Simulation summary

Mo2NbVO10 (P4mm)
functional: PBEsol
magnetic moment per atom: 0.02 Bohr magnetons per atom

CrMnB8 (P2/m)
functional: PBE
magnetic moment per atom: 0.07 Bohr magnetons per atom

Hf4Ni3PbO12 (Pm)
functional: PBE+U
magnetic moment per atom: 0.10 Bohr magnetons per atom

Fe4CdCaO8 (R3m)
functional: PBE
magnetic moment per atom: 0.57 Bohr magnetons per atom